First-principles data

With DFT-PBEsol, we obtain for Li₂CaAg₂P₂ (lithium calcium silver phosphide) (R3̄m) an electronic density of states near the Fermi level (within about 0.2 eV) of 0.130 states/eV per atom.